With r2SCAN+rVV10, we obtain for the francium potassium scandium chloride Fr2KScCl6 (Fm-3m) an electric field gradient Vzz at Fr of 0.00 ×10²¹ V/m², an electric field gradient Vzz at K of 0.00 ×10²¹ V/m², an electric field gradient Vzz at Sc of 0.00 ×10²¹ V/m², an electric field gradient Vzz at Cl of 4.46 ×10²¹ V/m², an EFG asymmetry parameter η at the Cl site of 0.00 and a magnitude of CQ(Cl) of 8.81 MHz. With r2SCAN, we obtain for PdAg6Au5 (C2/m) an electric field gradient Vzz at Pd of 2.07 ×10²¹ V/m², an EFG asymmetry parameter η at the Pd site of 0.10, a magnitude of CQ(Pd) of 33.0 MHz and a max. NQR freq. (Pd) of 9.87 MHz. Calculations on AuRhTe4 (C2/m) with r2SCAN+rVV10 yield an electric field gradient Vzz at Rh of 2.07 ×10²¹ V/m² and an EFG asymmetry parameter η at the Rh site of 0.06. With r2SCAN, we obtain for the yttrium palladium germanide Y2Pd2Ge3 (Cmcm) an electric field gradient Vzz at Pd of -2.17 ×10²¹ V/m², an EFG asymmetry parameter η at the Pd site of 0.16, a magnitude of CQ(Pd) of 34.6 MHz and a max. NQR freq. (Pd) of 10.3 MHz. With r2SCAN+rVV10, we obtain for K5CoPoO2 (P4/mmm) an electric field gradient Vzz at O of 0.53 ×10²¹ V/m², an EFG asymmetry parameter η at the O site of 0.00, a magnitude of CQ(O) of 0.330 MHz and a max. NQR freq. (O) of 0.099 MHz. Calculations on the lanthanum cerium yttrium nitride La2Ce3YN6 (C2/m) with r2SCAN yield an electric field gradient Vzz at La of -1.66 ×10²¹ V/m², an EFG asymmetry parameter η at the La site of 0.20, a magnitude of CQ(La) of 8.29 MHz, a max. NQR freq. (La) of 1.77 MHz, an electric field gradient Vzz at Y of -2.39 ×10²¹ V/m² and an EFG asymmetry parameter η at the Y site of 0.26. Calculations on the zirconium gallium germanide ZrGaGe (Cmcm) with r2SCAN yield an electric field gradient Vzz at Zr of -0.84 ×10²¹ V/m², an EFG asymmetry parameter η at the Zr site of 0.79, a magnitude of CQ(Zr) of 3.58 MHz, a max. NQR freq. (Zr) of 0.981 MHz, an electric field gradient Vzz at Ga of -2.98 ×10²¹ V/m² and an EFG asymmetry parameter η at the Ga site of 0.35. Calculations on Na2Pd(NO3)4 (P2_1/c) with r2SCAN yield an electric field gradient Vzz at Na of 0.54 ×10²¹ V/m², an EFG asymmetry parameter η at the Na site of 0.58, a magnitude of CQ(Na) of 1.35 MHz and a max. NQR freq. (Na) of 0.712 MHz. Calculations on Sc3AuZn2 intermetallic (P4/mmm) with r2SCAN yield an electric field gradient Vzz at Zn of 0.80 ×10²¹ V/m², an EFG asymmetry parameter η at the Zn site of 0.00, a magnitude of CQ(Zn) of 2.37 MHz and a max. NQR freq. (Zn) of 0.710 MHz. Calculations on YHfPd2 intermetallic (R-3m) with r2SCAN yield an electric field gradient Vzz at Pd of 0.46 ×10²¹ V/m², an EFG asymmetry parameter η at the Pd site of 0.00, a magnitude of CQ(Pd) of 7.32 MHz and a max. NQR freq. (Pd) of 2.20 MHz. Calculations on the iron antimonide Fe2Sb (P4/nmm) with r2SCAN yield an electric field gradient Vzz at Sb of -6.94 ×10²¹ V/m², an EFG asymmetry parameter η at the Sb site of 0.00, a magnitude of CQ(Sb) of 91.1 MHz and a max. NQR freq. (Sb) of 27.3 MHz. With r2SCAN+rVV10, we obtain for the rubidium silver bismuth bromide RbAgBiBr6 (C2) an electric field gradient Vzz at Rb of -0.62 ×10²¹ V/m², an EFG asymmetry parameter η at the Rb site of 0.57, a magnitude of CQ(Rb) of 1.99 MHz, a max. NQR freq. (Rb) of 1.05 MHz, an electric field gradient Vzz at Ag of -5.48 ×10²¹ V/m² and an EFG asymmetry parameter η at the Ag site of 0.06. Calculations on the cesium bismuth fluoride CsBiF4 (Cmcm) with r2SCAN yield an electric field gradient Vzz at Cs of 6.31 ×10²¹ V/m², an EFG asymmetry parameter η at the Cs site of 0.29, a magnitude of CQ(Cs) of 0.524 MHz, a max. NQR freq. (Cs) of 0.111 MHz, an electric field gradient Vzz at Bi of 23.0 ×10²¹ V/m² and an EFG asymmetry parameter η at the Bi site of 0.52. With r2SCAN+rVV10, we obtain for C12H8B2Br2O2 (P21/c) an electric field gradient Vzz at B of 3.64 ×10²¹ V/m², an EFG asymmetry parameter η at the B site of 0.32, a magnitude of CQ(B) of 3.57 MHz, a max. NQR freq. (B) of 1.81 MHz, an electric field gradient Vzz at O of 10.1 ×10²¹ V/m² and an EFG asymmetry parameter η at the O site of 0.08. With r2SCAN, we obtain for Ni4IrPd3 intermetallic (I4/mmm) an electric field gradient Vzz at Ni of -3.81 ×10²¹ V/m², an EFG asymmetry parameter η at the Ni site of 0.26, a magnitude of CQ(Ni) of 14.9 MHz and a max. NQR freq. (Ni) of 7.55 MHz. With r2SCAN+rVV10, we obtain for C17H15BrO (P-1) an electric field gradient Vzz at O of -17.3 ×10²¹ V/m², an EFG asymmetry parameter η at the O site of 0.13, a magnitude of CQ(O) of 10.7 MHz, a max. NQR freq. (O) of 3.20 MHz, an electric field gradient Vzz at Br of 71.6 ×10²¹ V/m² and an EFG asymmetry parameter η at the Br site of 0.10.